compound & space group & system & functional & remark & result \\
\hline
In₂PbMnCl₆ & R3̄ & - & DFT-r2SCAN & - & lattice constant a 7.630 Å; lattice constant c 17.32 Å \\
Y₃Cu₂Ga₉ & C2/m & lead atom occupying a gallium lattice site (6-fold site), 1-in-18 replacement & DFT-r2SCAN & doubtful: the cells may differ in a second way, such as a distortion that only some of them made, so their differences needn't come from the stated change & lattice constant a 12.92 Å; lattice constant b 10.16 Å; lattice constant c 4.158 Å; mean distance from the doped site to its 6 nearest neighbours 2.852 Å; change in volume per atom 3.744 % \\
SrIn₂I₄ & C2/m & bromine atom occupying an iodine lattice site (3-fold site), 1-in-20 replacement & r2SCAN+rVV10 & - & lattice constant a 15.25 Å; lattice constant b 4.726 Å; lattice constant c 10.32 Å; mean distance from the doped site to its 3 nearest neighbours 3.053 Å; change in volume per atom -0.316 % \\
Ti4NbC4 & I4/m & - & DFT-r2SCAN & - & lattice constant a 6.933 Å; lattice constant c 4.302 Å \\
pyrite-type PdSe₂ & - & magnesium atom occupying a palladium lattice site, 1-in-8 replacement & DFT-r2SCAN & - & lattice constant a 6.272 Å; mean distance from the doped site to its 6 nearest neighbours 2.733 Å; change in volume per atom 1.685 % \\
La₂Pt₂Pd₄B & I4/mmm & nickel atom occupying a platinum lattice site, 1-in-8 replacement & DFT-r2SCAN & - & lattice constant a 6.061 Å; lattice constant c 8.534 Å; mean distance from the doped site to its nearest neighbour 1.988 Å; change in volume per atom -0.683 % \\
Sc₆InAlN₈ & Cm & - & DFT-r2SCAN & - & lattice constant a 13.79 Å; lattice constant b 3.165 Å; lattice constant c 10.44 Å \\
IrSn & P-3m1 & Si substituting for Sn, 1 in 18 & DFT-r2SCAN & - & lattice constant a 3.947 Å; lattice constant c 5.654 Å; mean distance from the doped site to its 6 nearest neighbours 2.429 Å; change in volume per atom -1.763 % \\
YScPd₂Ga₂ & P3̄m1 & - & DFT-r2SCAN & - & lattice constant a 4.415 Å; lattice constant c 6.625 Å; density 7.217 g/cm³; mean distance to the nearest neighbour 2.713 Å; shortest distance between two atoms 2.549 Å \\
MgCd4Zn3S8 & P3m1 & - & DFT-r2SCAN & - & lattice constant a 3.997 Å; lattice constant c 26.39 Å \\
Mo₂SSe₂Te & P3m1 & iodine atom occupying a tellurium lattice site, 1-in-4 replacement & r2SCAN+rVV10 & - & lattice constant a 3.325 Å; lattice constant c 13.14 Å; mean distance from the doped site to its 3 nearest neighbours 2.762 Å; change in volume per atom -0.502 % \\
Mg₂SiTe₄ & I4̄2m & antimony atom occupying a tellurium lattice site, 1-in-20 replacement & DFT-HSE06 & - & lattice constant a 6.637 Å; lattice constant c 11.09 Å; mean distance from the doped site to its 3 nearest neighbours 2.721 Å; change in volume per atom 0.548 % \\
SnPtS4 & P3m1 & - & rev-vdW-DF2 & - & lattice constant a 3.621 Å; lattice constant c 11.15 Å \\
Hf₂Cr₃Si & P6₃/mmc & zirconium atom occupying a hafnium lattice site, 1-in-12 replacement & DFT-r2SCAN & - & lattice constant a 4.956 Å; lattice constant c 8.255 Å; mean distance from the doped site to its 16 nearest neighbours 2.960 Å; change in volume per atom 0.165 % \\
B2 FeSi & - & germanium atom occupying an iron lattice site, 1-in-16 replacement & DFT-r2SCAN & - & lattice constant a 2.754 Å; mean distance from the doped site to its 8 nearest neighbours 2.484 Å; change in volume per atom 2.943 % \\
HfTaVSi₆ & P2 & - & DFT-r2SCAN & - & lattice constant a 4.731 Å; lattice constant b 6.552 Å; lattice constant c 4.776 Å \\
Cu3AsSe4 & I-42m & Bi substituting for As, 1 in 4 & DFT-r2SCAN & - & lattice constant a 5.597 Å; lattice constant c 11.19 Å; mean distance from the doped site to its 4 nearest neighbours 2.718 Å; change in volume per atom 2.324 % \\
Fe₄CoNi₃ & I4/mmm & silver atom occupying a nickel lattice site (next to 2 Co, 8 Fe and 2 Ni), 1-in-12 replacement & DFT-PBEsol & - & lattice constant a 5.002 Å; lattice constant c 7.021 Å; mean distance from the doped site to its 12 nearest neighbours 2.558 Å; change in volume per atom 2.056 % \\
BaSrPbGe & C2 & - & DFT-r2SCAN & - & lattice constant a 5.099 Å; lattice constant b 12.25 Å; lattice constant c 4.514 Å; density 5.944 g/cm³; mean distance to the nearest neighbour 3.191 Å; mean distance from Pb to its 2 nearest neighbours 2.900 Å \\
Ba₂CuAsO & P2₁/m & - & DFT-HSE06 & - & lattice constant a 6.990 Å; lattice constant b 4.218 Å; lattice constant c 8.799 Å; density 5.777 g/cm³; mean distance to the nearest neighbour 2.384 Å; β of the conventional cell 108.0 ° \\
InGa₂AlSb₄ & P4̄2m & tin atom occupying a gallium lattice site, 1-in-8 replacement & DFT-r2SCAN & - & lattice constant a 6.298 Å; lattice constant c 6.292 Å; mean distance from the doped site to its 4 nearest neighbours 2.871 Å; change in volume per atom 2.234 % \\
ScNi₆Si₆ & P3̄1m & cobalt atom occupying a nickel lattice site, 1-in-18 replacement & DFT-r2SCAN & - & lattice constant a 4.896 Å; lattice constant c 7.535 Å; mean distance from the doped site to its 10 nearest neighbours 2.412 Å; change in volume per atom -0.143 % \\
Zn₂Si₃O₈ & C2/m & - & DFT-r2SCAN & - & lattice constant a 11.41 Å; lattice constant b 2.755 Å; lattice constant c 9.560 Å \\
Zr₂CoS₄ & Cm & - & DFT-PBEsol & - & lattice constant a 13.01 Å; lattice constant b 3.579 Å; lattice constant c 6.197 Å; density 4.802 g/cm³; mean distance to the nearest neighbour 2.324 Å; β of the conventional cell 117.6 ° \\